Computed values

Al2CTe [I-42d]; hybrid DFT (HSE06); volume per atom 18.5 Å³ per atom
OTi3Zn(001) surface [#63]; DFT (r2SCAN); surface energy per unit area 2.03 J m⁻²
CaCrO7P2 [#2]; r2SCAN+U; net magnetic moment μ 0.00 μB per atom
Ni4YZn8 [#139]; DFT (r2SCAN); volume per atom 13.7 Å³ per atom
BaBe2O4Zn [#190]; hybrid DFT (HSE06); calculated direct band gap 4.38 eV
O4SnZr [#13], temperature: 300; Boltzmann equation in r2SCAN; Tr(κ_L)/3 (r2SCAN, T = 300 K) 12.2 W/m-K; lattice contribution to the thermal conductivity along the least conducting axis at 300 K, calculated by solving the BTE with the r²SCAN functional 10.00 W/m-K; max-to-min anisotropy ratio of the phonon thermal conductivity at 300 K from r²SCAN BTE calculations 1.37; ⟨Γ/ω⟩ (phonon BTE, r2SCAN, 300 K) 1.33 %; relative coherence contribution to the lattice thermal conductivity at 300 K (BTE, r2SCAN) 3.13 %
BaO2Sr [#166]; an optimally tuned hybrid (PBE-based); tuned short-range Hartree–Fock exchange fraction 24.8 %; position variance ⟨r²⟩ − ⟨r⟩² of the tuning Wannier function 1.53 Å²
Na4Sn [#87]; DFT (r2SCAN); ΔE_f -0.18 eV/atom; vs measured: Na4Sn (phase not stated): formation enthalpy = -21 kcal/mol (298 K)
B3Ti2 [#63], gap: HSE06; Meep, on r2SCAN; mask-induced best-focus difference between two pitches 6.2 nm; dense-line contrast of the mask 96.3 %
pseudowollastonite-type barium germanate [#15]; r2SCANh, of the electrons alone, at long wavelengths; birefringence 0.058; index of refraction (n) 1.679; vs measured: BaGeO3 (hexagonal): refractive index = 1.726 (at 589 nm, greatest principal value)
D023 MnPd3 [I4/mmm]; DFT (r2SCAN); compression modulus 162 GPa
malayaite (CaO5SiSn); DFT (r2SCAN); mass per unit volume 4.52 g cm⁻³; E_hull (compound itself excluded from the hull) -3 meV per atom; cohesive energy (E_coh) 5.75 eV/atom; vs measured: density = 4.3 g/cm³ (malayaite)